We ran transition-state theory on rev-vdW-DF2//r2SCAN+rVV10 on the reaction [C4H10O2Si]H* + HfCp(NMe2)3 → [C4H10O2Si]Hf(C5H5)(NMe2)2* + HNMe2 (HfCp(NMe2)3 = (cyclopentadienyl)tris(dimethylamido)hafnium) at a full inhibitor layer of butyltrihydroxysilane (bound by Si(nBu)(OH)3 + H* → SiC4H11O2* + H2O; 2.8 per nm²) on amorphous SiO₂ surface with an OH density of 4.1 nm⁻² (1.45 nm² supercell, gas pressure 10 Pa) (remark: not checked against measurements; from a constrained structure, not a true saddle; one patch of a glass that a learned potential made; the slab has a lower form; the true top may be higher; with estimated vibrations) and found that its E_a(from adsorbed state, 250 °C) in the Arrhenius rate law is 0.73 eV, its log10 of the first-order rate constant for reaction of the adsorbed species, in s⁻¹, at 250 °C is 3.2, its log10 of the reverse rate constant in s⁻¹ at 250 °C is 0.3 and its decadic logarithm of the reaction probability per incident molecule at 250 °C is -8.5. When the reaction O-H* + HfCp2Cl2 → O-Hf(C5H5)2Cl* + HCl (HfCp2Cl2 = dichlorobis(cyclopentadienyl)hafnium) at a full inhibitor layer of bis(dimethylamino)dimethylsilane (bound by SiMe2(NMe2)2 + H* → SiC4H12N* + C2H7N; 1.7 per nm²) on amorphous HfO2 with 6.7 OH per nm² (1.19 nm² cell, gas at 10 Pa) is calculated with transition-state theory on r2SCAN+rVV10 (remark: not checked against measurements; from a constrained structure, not a true saddle; one patch of a glass that a learned potential made; with estimated vibrations), the E_a(from adsorbed state, 250 °C) in the Arrhenius rate law is 1.30 eV, the log10(ν / s⁻¹) of the reaction out of the adsorbed state at 250 °C is 13.4, the log10 of the first-order rate constant for reaction of the adsorbed species, in s⁻¹, at 250 °C is 0.9 and the decadic logarithm of the reaction probability per incident molecule at 250 °C is -13.7.